{"compound": "cubic PdSe2", "system": "Pd-site W (W_Pd), 1 in 8", "method": "r²SCAN+SOC", "density of states within about 0.4 eV of the Fermi level [states/eV per atom]": 0.562}
{"compound": "MnGaGe", "space_group": "P4/nmm, tetragonal", "system": "Ge-site Sb (Sb_Ge), 1 in 8", "method": "BEEF-vdW", "density of states within about 0.4 eV of the Fermi level [states/eV per atom]": 0.571, "spin polarisation near the Fermi level [%]": 7.93, "largest spin moment on one atom [μB]": 2.619}
{"compound": "Hf3TaS7Se", "space_group": "P3m1", "method": "DFT (LDA)", "remark": "doubtful", "density of states within about 0.4 eV of the Fermi level [states/eV per atom]": 0.227}
{"compound": "Ca2HfPt4Ga3", "space_group": "P-4m2, tetragonal", "system": "neutral interstitial C (C_i), 30-atom cell", "method": "DFT-PBEsol", "density of states within about 0.4 eV of the Fermi level [states/eV per atom]": 0.388}
{"compound": "V4AuC2S", "space_group": "P-6m2, hexagonal", "system": "vanadium-site Ti (Ti_V) (site 2 of 2), 1 in 16", "method": "r²SCAN+rVV10", "density of states within about 0.4 eV of the Fermi level [states/eV per atom]": 0.603}
{"compound": "Pd5CuSe8", "space_group": "I-4m2, tetragonal", "system": "neutral Cu-on-Pd antisite (Cu_Pd) (6-fold site), 28-atom cell", "method": "r²SCAN+D3(BJ)-ATM", "density of states within about 0.4 eV of the Fermi level [states/eV per atom]": 0.503}
{"compound": "Zr2NbSi2", "space_group": "P4/mbm", "system": "Mn substituting for Nb, 1 in 6", "method": "DFT-PBEsol", "density of states within about 0.4 eV of the Fermi level [states/eV per atom]": 0.529, "spin polarisation near the Fermi level [%]": 0.09, "net spin moment of the cell [μB]": 2.36, "largest spin moment on one atom [μB]": 2.910}
{"compound": "Ti5Pt3", "space_group": "P6_3/mcm, hexagonal", "method": "DFT-r2SCAN", "density of states within about 0.4 eV of the Fermi level [states/eV per atom]": 0.974}
{"compound": "SnSTe", "space_group": "Imma, orthorhombic", "method": "DFT-PBEsol", "density of states within about 0.4 eV of the Fermi level [states/eV per atom]": 0.269}
{"compound": "Ta2CN", "space_group": "Cmc2_1, orthorhombic", "system": "N-site B (B_N), 1 in 8", "method": "r²SCAN-L", "density of states within about 0.4 eV of the Fermi level [states/eV per atom]": 0.599}
{"compound": "Zr3Ir4", "space_group": "R-3, rhombohedral", "system": "Ir-site Pd (Pd_Ir) (14-fold site), 1 in 16", "method": "r²SCAN+rVV10", "density of states within about 0.4 eV of the Fermi level [states/eV per atom]": 0.550}
{"compound": "FePt2Ni", "space_group": "P4/mmm, tetragonal", "system": "Fe-site In (In_Fe), 1 in 8", "method": "DFT-PBEsol", "density of states within about 0.4 eV of the Fermi level [states/eV per atom]": 0.890, "spin polarisation near the Fermi level [%]": -49.01, "net spin moment of the cell [μB]": 33.61, "largest spin moment on one atom [μB]": 3.191}
{"compound": "Mo2Al", "space_group": "P-3m1, trigonal", "method": "r²SCAN+SOC", "density of states within about 0.4 eV of the Fermi level [states/eV per atom]": 0.470}
{"compound": "BaCrS3", "space_group": "P6_3/mmc, hexagonal", "method": "DFT (LDA)", "density of states within about 0.4 eV of the Fermi level [states/eV per atom]": 0.603, "spin polarisation near the Fermi level [%]": 53.66, "largest spin moment on one atom [μB]": 1.795}
{"compound": "ZrPtGa", "space_group": "P6_3/mmc, hexagonal", "method": "r²SCAN+SOC", "density of states within about 0.4 eV of the Fermi level [states/eV per atom]": 0.569}
{"compound": "CoAu2Cu3Sn6", "space_group": "P3m1, trigonal", "method": "BEEF-vdW", "density of states within about 0.4 eV of the Fermi level [states/eV per atom]": 0.448}
{"compound": "ZrSn3Se8", "space_group": "P2/m, monoclinic", "method": "r²SCAN+D3(BJ)-ATM", "remark": "doubtful", "density of states within about 0.4 eV of the Fermi level [states/eV per atom]": 0.127}
{"compound": "InCu3O2", "space_group": "Ibam, orthorhombic", "method": "OFR2", "density of states within about 0.4 eV of the Fermi level [states/eV per atom]": 0.139}
{"compound": "Nb3Ir", "space_group": "Pm-3n", "system": "Si substituting for Ir, 25% Si", "method": "DFT-r2SCAN", "density of states within about 0.4 eV of the Fermi level [states/eV per atom]": 0.797}
{"compound": "Zr2InSn", "space_group": "P4/mmm", "system": "Pb substituting for In, 1 in 8", "method": "r²SCAN+rVV10", "density of states within about 0.4 eV of the Fermi level [states/eV per atom]": 0.496}
{"compound": "Ba2Ag2NiO2Se2", "space_group": "I4/mmm, tetragonal", "method": "r²SCAN+rVV10", "density of states within about 0.4 eV of the Fermi level [states/eV per atom]": 0.165, "spin polarisation near the Fermi level [%]": -70.53, "largest spin moment on one atom [μB]": 1.517}
{"compound": "Ta3NbV2C6", "space_group": "P4mm, tetragonal", "method": "DFT-r2SCAN", "density of states within about 0.4 eV of the Fermi level [states/eV per atom]": 0.440}
{"compound": "Pd3NiSe6", "space_group": "R3, rhombohedral", "method": "optB88-vdW", "remark": "doubtful", "density of states within about 0.4 eV of the Fermi level [states/eV per atom]": 0.520}
{"compound": "Ti6Rh7Al16", "space_group": "Fm-3m", "method": "DFT-PBEsol", "density of states within about 0.4 eV of the Fermi level [states/eV per atom]": 0.548}